compound, system, method, remark, harmonic wavenumber [cm-1]
α-cristobalite SiO2(101) with 4.9 single silanols per nm², "band of the symmetric Si-C stretch of CH3 bonded to Si (mixed with the symmetric Si-O stretch of O bonded to two Si; one mode per cell) at the reacting site before the step O-SiMe3* + BCl3 → O-BCl2* + SiMe3Cl (earlier: SiMe3(NMe2) binds at O-H and loses NMe2 as HNMe2), 1.6 nm² cell", PBEsol, "such values missed their lab check in r2SCAN+rVV10; less sure, as it couples to atoms that were held", 586